First-principles data

near-interface V_O plus H for Al<sub>2</sub>O<sub>3</sub> on As-terminated In<sub>0.5</sub>Ga<sub>0.5</sub>As(001), 5.2 Å into the amorphous Al2O3 from interface 1, the upper As-terminated (001) face of In0.5Ga0.5As against Al2O3 by HISS (remark: one site in one model; shallow levels aren't counted) => charge state stable throughout the band gap of In<sub>0.5</sub>Ga<sub>0.5</sub>As 1 e